Computed values

When the gas-phase reaction Ga(NMe2)3 + H2S → Ga(NMe2)2(SH) + HNMe2 is calculated with ωB97M(2)//PBE0-D3(BJ) (remark: not checked against measurements), the reaction enthalpy at 298 K is -56.0 kJ/mol.
We ran r2SCAN-D4//ωB97X-D3(BJ) on the gas-phase ion-pair formation e⁻ + Sb(vinyl)2 → Sb(vinyl)⁺ + C2H3⁻ + e⁻ (remark: not checked against measurements) and found that its thermochemical threshold energy at 0 K is 10.04 eV.
When the 4-cation-layer free-standing (110) slab of α-PbO2-structured TiO2 (Pbcn) (bare slab, Miller indices for a 4.5 × 5.5 × 4.9 Å cell) is calculated with r2SCAN+rVV10 (remark: this method missed its lab check), the change from the bulk in the spacing between cation layers 1 and 2 (counted from the surface, mean of both faces) is -0.8 % and the change from the bulk in the spacing between cation layers 2 and 3 (counted from the surface, mean of both faces) is -1.2 %.
We ran transition-state theory on ωB97M-V//r2SCAN+rVV10 on the reaction N-H* + HfI4 → N-HfI3* + HI on amorphous Si3N4 with 4.3 NH2 and 4.3 NH per nm² (1.16 nm² cell, gas at 10 Pa) (remark: r2SCAN+rVV10 missed its lab check on sticking probabilities; includes a surface proton's move; its edge-sharing tetrahedra may be unusually reactive; one patch of a glass that a learned potential made; other bonds change too; the adsorbed by-product has given its proton to another atom; the slab has a lower form) and found that its log10 of the net rate per site in s⁻¹, ignoring competing reactions (150 °C) is -0.1, its log10 of the net rate per site in s⁻¹, ignoring competing reactions (250 °C) is 2.1, its log10 of the net rate per site in s⁻¹, ignoring competing reactions (350 °C) is 3.5 and its log10 of the net rate per site in s⁻¹, ignoring competing reactions (450 °C) is 3.8.
When *(CH3)3CNH2 → *CH3C(CH2)(CH3)NH2 + *H over Ir(111) is calculated with rev-vdW-DF2 (remark: this method missed its lab check), the activation barrier from the adsorbed reactant is 0.63 eV and the energy of the transition state relative to the gas-phase reactant is -0.94 eV.
When C at the asymmetric 35.4° grain boundary (1 -4 1)/(-11 -4 5) (Σ27) in L12 Al3Sc (lowest-energy decoration found, 1.88 solute atoms per nm²) is calculated with PBEsol + Landauer transport (remark: the same calculation in r2SCAN missed its lab check on pure metals' clean boundaries), the specific resistance added to the clean boundary's is 0.179 fΩ m², the specific resistance is 1.92 fΩ m², the mean electron reflection probability (incident from the (1 -4 1) grain) is 52.9 %, the mean electron reflection probability (incident from the (-11 -4 5) grain) is 51.9 % and the Landauer conductance per area is 0.2728 ×10¹⁵ S/m².
We ran harmonic transition-state theory on rev-vdW-DF2 on the reaction Co(CH3CH(CH2)CH3)(tmeda)Cl* + H* → Co(tmeda)Cl* + CH3CH(CH3)CH3* on Al/Co-terminated CoAl(110) (tmeda: tetramethylethylenediamine) (remark: this method missed its lab check on barriers; a bond is so stretched that an adsorbate may be little more than its pieces; the barrier may be far too high, as the path may not begin at the reactant's lowest pose; the path may not begin at the reactant's pose; further bonds break past the saddle) and found that its log10 of the forward rate constant in s⁻¹ (200 °C, per site at unit coverages) is 1.0, its log10 of the forward rate constant in s⁻¹ (300 °C, per site at unit coverages) is 3.1 and its log10 of the forward rate constant in s⁻¹ (400 °C, per site at unit coverages) is 4.6.
When one H2 molecule in Si32P4O74 model of phosphosilicate glass with one phosphorus atom per eight silicon atoms is calculated with rev-vdW-DF2 on r2SCAN+rVV10 geometries (remark: not checked against measurements; the glass is a bond-switching model), the solution energy at the lowest site (from the free gas, negative if bound, median over 5 cells) is -0.14 eV.
We ran PBE0-D3(BJ)//ωB97X-D3(BJ) on the gas-phase dissociative electron attachment e⁻ + HfBr(NMe2)3 → HfBr(NMe2)2 + NMe2⁻ (remark: not checked against measurements) and found that its thermochemical threshold energy at 0 K is 3.68 eV.
We ran DFT-r2SCAN on an O atom (bonded to 3 In and 1 Ga; 2.84 Å from the defect) at interstitial H (charge -1; as a hydroxyl; nearest metals Zn at 2.3 Å, Zn at 2.5 Å, In at 2.5 Å, In at 2.8 Å and Ga at 3.0 Å) in amorphous indium gallium zinc oxide with an atomic ratio of In:Ga:Zn = 3:1:1 (remark: such values missed their lab check; a learned potential made the glass; metals trap two of the electrons, and in HSE06 such forms are almost never as stable as charge +1; includes a lasting rearrangement of the glass) and found that its quadrupole coupling C_Q of ¹⁷O is -2.45 MHz and its field-gradient asymmetry η is 0.71.
When Ba:HfO2 in the antipolar Pbca phase, 3.12 cation% Ba, with compensating V_O on 1.56% of O sites (in-plane lattice fixed to the polar phase's (111) plane at 0% biaxial strain, most stable orientation of this phase, one Hf31BaO63 special quasirandom structure) is calculated with HSE06 on r2SCAN+rVV10 geometries (remark: not checked against measurements), the energy relative to the polar Pca21 film is -16.9 meV per formula unit.
We ran r2SCAN+rVV10 on an MIM capacitor of t-phase (P42/nmc) HfO2 (100) with its Si-terminated CoSi2(001) top and bottom electrodes shorted (8 cation planes thick, clamped to the polar phase's lattice, pseudocubic indices, fourfold axis in the plane along the polar phase's long axis, fluorite-type CoSi2 strained to fit the film, abrupt single-domain model, at the wider of its two interfaces) (remark: not checked against measurements; the electrode is strained by up to 5.6%; the film's middle turned polar; the film reconstructed here) and found that its distance from the film's outermost cations to the electrode's first plane is 2.46 Å, its buckling of the electrode's first plane is 0.12 Å, its Bader charge of the nearer half of the electrode is 2.66 e/nm², its mean Bader charge of the film's outermost O is -1.48 e and its greatest height of the film's O beyond its outermost cations is 0.83 Å.